Simulation summary

r2SCAN predicts that the (101̄0) facet of hexagonal Y₃Ag₃Si₂Ge (P6̄2m) (6.0 Å film) has an average distance from each atom to its closest neighbor of 2.728 Å, a distance between the top and bottom atomic planes of the slab of 4.888 Å and a min. internuclear distance of 2.638 Å.